Computed values

Compound & Space group & System & Theory & Remark & Result \\
\hline
the reaction CH3NC* → CH2NC* + H* on Al/Co-terminated CoAl(110) & - & - & r²SCAN+rVV10//rev-vdW-DF2 & the same calculation in rev-vdW-DF2 missed its lab check; the slab's lower magnetic state isn't used & barrier height from the adsorbed reactant to the transition state 1.17 eV \\
clean Mo(110) surface & - & reaction Si(nPr)(OMe)3 → SiC5H13O2* + CH2O* + H* (in which further bonds part too; Si(nPr)(OMe)3 = trimethoxy(propyl)silane), cell footprint 1.12 nm², gas pressure set to 10 Pa & transition-state theory on rev-vdW-DF2//r²SCAN+rVV10 & this method missed its lab check on sticking probabilities; with estimated vibrations & log10 of the reactive sticking probability at 250 °C 0.0 \\
CCCC(ads) → 2 C2(ads) on Rh(211) & - & - & harmonic transition-state theory on optB88-vdW//rev-vdW-DF2 & the same calculation in rev-vdW-DF2 missed its lab check on barriers & lg(k$_{fwd}$/s⁻¹) at 200 °C 6.1; lg(k$_{fwd}$/s⁻¹) at 300 °C 7.4; lg(k$_{fwd}$/s⁻¹) at 400 °C 8.3; log10 of the reverse reaction rate per site in s⁻¹ at unit coverages and 300 °C 0.4 \\
Ca-doped monoclinic HfO$_2$ (P21/c) with Ca on 3.12% of cation sites and charge-compensating vacancies on 1.56% of O sites & - & +3% biaxial strain relative to the polar phase's (001) plane, lowest-energy orientation for this phase, one Hf$_{31}$CaO$_{63}$ SQS cell & r²SCAN+rVV10 & - & mean Bader net atomic charge on calcium 1.57 e; mean Bader net atomic charge on hafnium 2.72 e; mean Bader net atomic charge on oxygen -1.36 e \\
gaseous ZrCl(OMe) & - & name: chloro(methoxo)zirconium & r²SCAN-D4//ωB97X-D3(BJ) & the singlet is spin-contaminated, so the true gap may differ much; a ground state's spin is unsure & singlet–triplet electronic energy gap (E$_S$ − E$_T$) 0.12 eV \\
the aqueous equilibrium [VO(O2)2(H2O)]⁻ + H2O2 ⇌ [VO(H2O2)(O2)2]⁻ + H2O & - & ligand, in any protonation state: peroxide & ωB97M-V/SMD//B3LYP-D4 with 12 explicit outer waters & not checked against measurements, and ωB97M-V/SMD's mean absolute error on binding constants is 1.8 log units & logarithm of the equilibrium constant (log_10 K) at 25 °C -3.8; standard free energy of reaction (ΔG°_r, 25 °C) 21.6 kJ/mol \\
single Ti atom on free-standing monolayer 1H-WSe$_2$ with a V_WSe6 vacancy complex (one W and its six Se neighbours missing) & - & at its adsorption site & r²SCAN+rVV10 & this method missed its lab check & atom–sheet distance, measured from the sheet's mid-plane 0.51 Å \\
low-density amorphous InGaZnO$_4$ (5.24 g/cm³) & - & Zn atom (with a share of the trapped electrons; neighbours O at 2.01, 2.18 and 2.45 Å; nearest metal Ga at 2.50 Å; 1.44 Å from the defect) at an O vacancy (charge 0; the missing O was bonded to 2 Ga and 1 Zn; nearest metals Zn at 1.4 Å, Ga at 1.7 Å, Ga at 2.8 Å, Ga at 3.6 Å and In at 3.7 Å) & r²SCAN ΔSCF & not checked against measurements; a learned potential made the glass & Zn 2p BE shift vs. mean Zn BE of the defect-free film 0.69 eV \\
monoclinic HfO2 & P21/c & Br on O's site, on the O site with 3 Hf neighbours at a mean 2.08 Å, net spin 0 μB at charge +3 and 1 μB at charge +2 & DD-r²SCAN & it has rearranged away from the named sites; a lower electronic state was found; one charge is never the lowest (negative U); such values missed their lab check & Franck–Condon shift d$_{FC}$ in charge state +3, from the geometry of charge state +2 2.16 eV; Huang–Rhys factor in charge state +3, starting from the geometry of charge state +2 77; effective vibrational quantum ħΩ at charge +3 along the generalized coordinate Q between charge states +3 and +2 25 meV; Franck–Condon shift d$_{FC}$ in charge state +2, from the geometry of charge state +3 3.13 eV; Huang–Rhys factor in charge state +2, starting from the geometry of charge state +3 140; effective vibrational quantum ħΩ at charge +2 along the generalized coordinate Q between charge states +3 and +2 21 meV \\
Ta(110) with one Ta atom 2.2 Å below the surface replaced by Ti & - & - & rev-vdW-DF2 & this method missed its lab check on pure metals & formation energy of substitutional Ti on the Ta site (referenced to the elemental solids) 0.10 eV; energy of segregation from the corresponding site 4.6 Å deep to this site (negative if favorable) -0.05 eV \\
otherwise clean Si(001)-2×1 & - & reaction SiH2* → SiH* + H* (decomposition of an adsorbed fragment; the group's H moves to a surface Si atom that is two bonds from its site) bridging the two atoms of one dimer (Si and Si), 2.36 nm² cell & HSE06-D3(BJ)//r²SCAN+rVV10 & not checked against measurements; the path was followed in a higher electronic state & net energy change on reaction, ΔE 0.14 eV \\
Mn-substituted Σ5 (310)[001] STGB (Ru site) of CsCl-type RuAl & - & GB solute coverage = 1.18 atoms nm⁻² & RPBE & not checked against measurements & E$_{seg}$ (best site, relative to the matching site in bulk RuAl, negative if bound) -0.34 eV \\